Calculated properties

compound, symmetry, theory, result
Cs3KPu2Br9, No. 2, r2SCAN+U, calculated band gap 0.00 eV
Y3Rh2AuZn3, No. 189, DFT-r2SCAN, plasma frequency 3.55 eV; rms Fermi velocity 4.72 ×10⁵ m/s; resistivity times mean free path 20.5 ×10⁻¹⁶ Ω m²; lowest plasma frequency 2.78 eV; highest plasma frequency 4.72 eV; resistivity times mean free path along best axis 11.1 ×10⁻¹⁶ Ω m²
FeB12H12, No. 2, r2SCAN+rVV10, distance to the next valence band of its spin 0.00 eV
BaSr2LaRh, P4/mmm, DFT-r2SCAN, states at the Fermi level per eV per atom of its element (Ba 5d) 0.90; states at the Fermi level per eV per atom of its element (Sr 4d) 0.46; states at the Fermi level per eV per atom of its element (La 5d) 1.15; states at the Fermi level per eV per atom of its element (La 4f) 0.067; states at the Fermi level per eV per atom of its element (Rh 4d) 0.13